Calculated properties

Mo2TaS5Se in P3m1, no. 156 | rVV10 | elastic constant C33 54.16 GPa | elastic constant C44 13.69 GPa | Poisson's ratio (Hill average) 0.253
MgGa2Se4 in P-42m | PBEsol+D3(BJ)-ATM | elastic constant C33 53.70 GPa | elastic constant C44 23.41 GPa | Poisson's ratio (Hill average) 0.303 | longitudinal speed of sound in a polycrystal 3.874 km/s | transverse speed of sound in a polycrystal 2.060 km/s | elastic Debye temperature 237.9 K